Calculated properties

Ru2W3C2N3 (space group P-6m2, No. 187), same cell size and shape as Nb2W3C2N3; DFT (r2SCAN); average DOS within approximately ±0.2 eV of the Fermi level 0.815 states/eV per atom
Pt3Se4Te2 (space group P-3m1); DFT (LDA) (remark: doubtful: it relaxed to a cell whose proportions differ from the given one's by over 8%); average DOS within approximately ±0.2 eV of the Fermi level 0.374 states/eV per atom
BaCaGa (space group I4mm, No. 107); r2SCAN+SOC; average DOS within approximately ±0.2 eV of the Fermi level 0.737 states/eV per atom; average band velocity magnitude at E_F 4.111 10⁵ m/s
MoRh (space group R-3m, No. 166); DFT-PBEsol; average DOS within approximately ±0.2 eV of the Fermi level 0.906 states/eV per atom; average band velocity magnitude at E_F 6.035 10⁵ m/s; structural energy difference relative to the Pmma form 174.3 meV atom⁻¹